Simulation summary

GFN1-xTB (tight binding) predicts that Al3PAs2 (P3m1) (on the lattice of Ga3PAs2) has a shear modulus (Hill average) of 27.58 GPa, a Young's modulus (Hill average) of 68.01 GPa, an elastic constant C11 of 84.54 GPa, an elastic constant C12 of 25.30 GPa, an elastic constant C13 of 18.59 GPa and an elastic constant C33 of 88.21 GPa.
PBEsol predicts that Rb2SrSnIBr5 (Pmmm) (at 1 GPa) has a volume of 39 Å³/atom.
PBEsol gives Hg2MgSTe2 (Imm2) (+2% uniaxial strain along [100], other dimensions held) a calculated band gap of 0.0 eV.
PBE gives MgCdZnO3 (P3m1) (+4.5% uniaxial strain along [0001], other dimensions held) an energy relative to the unstrained cell of 16.92 meV/atom and a uniaxial stress, positive in tension of 8.826 GPa.
SevenNet-l3i5 (machine-learned potential) gives HfNbO4 (P2_1/m) (remark: doubtful: it relaxed to a cell whose proportions differ from the given one's by over 8%) a formation energy of -2.9 eV/atom.
RPBE gives a sheet of Hf2Zr3S10 an electron affinity of 5.1 eV.
PBE predicts that InRuSn4 (I4/mcm) has a density of 7.975 g/cm³, a mean distance to the nearest neighbour of 2.923 Å, a lattice constant a of 7.048 Å, a lattice constant c of 11.58 Å and a mean distance from the In site to its 10 nearest neighbours of 3.100 Å.
PBEsol gives BaPbTi2O6 (Amm2) (at 3 GPa) (remark: doubtful) a hole mass (harmonic mean over directions) of 0.887 m_e.